Q: What does r2SCAN + T-matrix and Boltzmann transport give for a Li-for-Si substitution in 4H-CSi (4H polytype, quasi-cubic (k) Si site, charge -3, no free-carrier scattering, 1e20 defects/cm³) (remark: this method missed its lab check on dopants that give free carriers)?
A: The mean phonon-defect scattering rate from the mass change alone (2 THz) is 0.039 ns⁻¹, the mean phonon-defect scattering rate from the mass change alone (3 THz) is 0.19 ns⁻¹, the mean phonon-defect scattering rate from the mass change alone (4 THz) is 0.58 ns⁻¹, the mean phonon-defect scattering rate from the mass change alone (6 THz) is 2.7 ns⁻¹, the mean phonon-defect scattering rate from the mass change alone (8 THz) is 10 ns⁻¹ and the mean phonon-defect scattering rate from the mass change alone (12 THz) is 64 ns⁻¹.